Calculated properties

FeCoO2 (space group P-3m1) was studied in DFT (r2SCAN) (remark: doubtful: it includes the strain energy of another functional's geometry), where its E_f equals -1.14 eV/atom.
ordered Mg0.5Zn0.5O (space group P3m1) was studied in DFT-PBE, where its E_f equals -2.05 eV/atom.
Within WC, HfCr2N3 (space group I4/mmm) (remark: doubtful: it includes the strain energy of another functional's geometry) is found to have an E_f of -0.93 eV/atom.
Within PBE+D3(BJ), CaSnNCl (space group R3m) is found to have an E_f of -1.13 eV/atom.
Within SevenNet-l3i5 (machine-learned potential), HfZrO4 (space group R-3m) is found to have an E_f of -3.37 eV/atom.
Within DFT-PBE, BiPO2Se2 (space group Cmmm) is found to have an E_f of -0.42 eV/atom.
Within PBE+U, BaYCr2O6 (space group P-1) is found to have an E_f of -2.84 eV/atom.
ZrSiC2 (space group P3m1) was studied in MACE-MPA-0 (machine-learned potential), where its E_f equals 0.00 eV/atom.
Ni3N (space group P6322) was studied in SevenNet-l3i5 (machine-learned potential), where its E_f equals 0.00 eV/atom.
Within DFT-PBEsol, alpha-manganese(II) sulfate (spins ferromagnetic) is found to have an E_f of -1.50 eV/atom. Experimentally, MnSO4 (Cmcm) has a formation enthalpy of -1065.3 kJ/mol (298 K).
Within PET-OMat-S (machine-learned potential), Ge2Si3 (space group C2/m) is found to have an E_f of 0.01 eV/atom.
Within DFT-PBEsol, zinc-blende Si0.5Ge0.5 is found to have an E_f of 0.02 eV/atom.
SrCu4CTe (space group R3m) was studied in DFT-PBE, where its E_f equals 0.17 eV/atom.
Within SevenNet-l3i5 (machine-learned potential), AuZn (space group P63/mmc) is found to have an E_f of -0.19 eV/atom. In the lab, AuZn (Pm-3m) shows a formation enthalpy of -46.1 kJ/mol (298 K).
Within MACE-MPA-0+D3(BJ) (machine-learned potential), KAuTe5 (space group Ibam) (remark: doubtful: it relaxed to a cell whose proportions differ from the given one's by over 8%) is found to have an E_f of -0.21 eV/atom.
Within MS2, Ag3BiS3 (space group R3c) (remark: doubtful: it includes the strain energy of another functional's geometry) is found to have an E_f of -0.08 eV/atom.
Within MACE-MPA-0 (machine-learned potential), BiP (bismuth phosphide) (space group R3m) is found to have an E_f of 0.10 eV/atom.
Within DFT-PBE, ordered Sc0.75Ga0.25N (space group C2/m) is found to have an E_f of -1.47 eV/atom.
Within DFT-PBEsol, ordered Sn0.0625Ge0.3125Si0.625 (space group P1) is found to have an E_f of 0.04 eV/atom.
Within SevenNet-0 (machine-learned potential), ordered PbZr0.5Ti0.5O3 (space group I4mm) is found to have an E_f of -2.40 eV/atom.
Within DFT-PBE, CuO (cupric oxide) (space group P42/mmc) (remark: doubtful: it includes the strain energy of another functional's geometry) is found to have an E_f of -0.56 eV/atom. In the lab, CuO (C2/c) shows a formation enthalpy of -157 kJ/mol, or -0.814 eV/atom (298 K).
Sr2HfRuO6 (space group I4/m) was studied in PW91 (remark: doubtful: it includes the strain energy of another functional's geometry), where its E_f equals -2.75 eV/atom.
HgS (mercury sulfide) (space group P63mc) (started as P63mc (form 2)) was studied in DFT-PBE (remark: doubtful: it includes the strain energy of another functional's geometry), where its E_f equals -0.16 eV/atom. Measurements on HgS (red, P3121) find a formation enthalpy of -57.7 kJ/mol (298 K).
Within PBE+D3(BJ), ordered ReS0.5Se1.5 (space group P-3m1) is found to have an E_f of -0.17 eV/atom.